Compound; Space group; Case; Method; Formation energy [eV]
LiTl5Ag4S10; C2/m, monoclinic; neutral point defect Va_Ag, silver-rich environment; r2SCAN+rVV10; 0.83